Simulation summary

GaN, Li-P pair (Li(Ga)–P(N)), charge -1, spin 1/2, about C3v symmetry, nucleus: Ga with 3 N at 1.93 to 1.95 Å and 1 P at 2.24 Å, 2.24 Å from the atom with the most spin, mean of 3 alike by r2SCAN on HSE06 geometries (remark: the isotropic part lacks core polarization; in a test radical the isotropic part was over 25% off the all-electron value) -> gallium-69 contact hyperfine constant -25.3 MHz, ⁶⁹Ga anisotropic hyperfine parameter b (A∥ = a + 2b) 4.27 MHz
β-Ga2O3, Ti-Zn pair (Ti(Ga)–Zn(Ga)), charge +1, spin 1/2, on the Ga site with 4 O at a mean 1.84 Å and the Ga site with 6 O at a mean 2.00 Å, about C1 symmetry, nucleus: Ga with 4 O at 1.81 to 1.91 Å, 1.91 Å from the atom with the most spin by DD-PBE0 on HSE06 geometries (remark: the isotropic part lacks core polarization) -> gallium-69 contact hyperfine constant -64.2 MHz, ⁶⁹Ga anisotropic hyperfine parameter b (A∥ = a + 2b) -1.03 MHz
GaP, Os-for-Ga substitution (Os(Ga)), charge 0, spin 1/2, about C3v symmetry, nucleus: Ga with 4 P at 2.36 Å, 7.78 Å from the atom with the most spin, mean of 3 alike by PBEsol on HSE06 geometries (remark: the isotropic part lacks core polarization) -> gallium-69 contact hyperfine constant 28.0 MHz, ⁶⁹Ga anisotropic hyperfine parameter b (A∥ = a + 2b) 1.04 MHz